Computed values

Calculations on rs-AlN with 4.17 cation% Sr and 4.17 cation% Si (stress-free, one quasi-random Al44Sr2Si2N48 cell) with r2SCAN+rVV10 yield an effective coordination number (ECN) of Al of 5.8, a mean Al bond length of 2.028 angstrom, an effective coordination number (ECN) of Si of 6.0, a mean Si bond length of 1.954 angstrom, an effective coordination number (ECN) of Sr of 6.0 and a mean Sr bond length of 2.289 angstrom.
With r2SCAN+rVV10, we obtain for rs-AlN with 12.5 cation% Be and 12.5 cation% Ge (stress-free, one quasi-random Al36Be6Ge6N48 cell) an effective coordination number (ECN) of Al of 5.9, a mean Al bond length of 2.015 angstrom, an effective coordination number (ECN) of Ge of 5.9, a mean Ge bond length of 1.996 angstrom, an effective coordination number (ECN) of Be of 3.0 and a mean Be bond length of 1.766 angstrom.
With r2SCAN+rVV10, we obtain for (Al, Ta) co-doped monoclinic Hf0.5Zr0.5O2 (P21/c) with 6.25% Al and 6.25% Ta on the cation sites (clamped to the polar phase's (001) plane at 0% biaxial strain, in its own lowest orientation, one quasi-random Hf14Zr14Al2Ta2O64 cell) an effective coordination number (ECN) of Al of 5.2, a mean Al bond length of 1.947 angstrom, an effective coordination number (ECN) of Hf of 6.7, a mean Hf bond length of 2.127 angstrom, an effective coordination number (ECN) of Zr of 6.6 and a mean Zr bond length of 2.134 angstrom.
Calculations on ZrO2 with the monoclinic P21/c structure, Al acceptors on 12.5% of the cation sublattice, O-site vacancies (3.12%) providing charge compensation (clamped to the polar phase's (111) plane at +2% biaxial strain, in its own lowest orientation, one quasi-random Zr28Al4O62 cell) with r2SCAN+rVV10 yield an effective coordination number (ECN) of Al of 5.3, a mean Al bond length of 1.914 angstrom, an effective coordination number (ECN) of Zr of 6.4, a mean Zr bond length of 2.132 angstrom, an effective coordination number (ECN) of O of 3.2 and a mean O bond length of 2.095 angstrom.
With r2SCAN+rVV10, we obtain for B/Gd co-substituted AlN in the layered hexagonal phase, kept flat, with cation-site fractions of 12.5% and 12.5%, respectively (stress-free, one quasi-random Al36B6Gd6N48 cell) an effective coordination number (ECN) of Al of 4.2, a mean Al bond length of 1.937 angstrom, an effective coordination number (ECN) of Gd of 4.5, a mean Gd bond length of 2.255 angstrom, an effective coordination number (ECN) of B of 2.7 and a mean B bond length of 1.483 angstrom.
With r2SCAN+rVV10, we obtain for Pca2_1 HfO2:(Al,Gd) with 6.25% Al and 6.25% Gd on the cation sublattice and 3.12% charge-compensating V_O on the O sublattice (stress-free, one quasi-random Hf28Al2Gd2O62 cell) (remark: the polar phase is strongly distorted) an effective coordination number (ECN) of Al of 4.6, a mean Al bond length of 1.864 angstrom, an effective coordination number (ECN) of Hf of 6.5, a mean Hf bond length of 2.123 angstrom, an effective coordination number (ECN) of Gd of 7.0 and a mean Gd bond length of 2.334 angstrom.
Calculations on phosphorus-substituted Al0.75Sc0.25N in the layered hexagonal structure held planar, with 4.17% of anion sites occupied by P (stress-free, one quasi-random Al36Sc12P2N46 cell) with r2SCAN+rVV10 yield an effective coordination number (ECN) of Al of 4.3, a mean Al bond length of 1.964 angstrom, an effective coordination number (ECN) of Sc of 4.7, a mean Sc bond length of 2.121 angstrom, an effective coordination number (ECN) of N of 4.4 and a mean N bond length of 1.992 angstrom.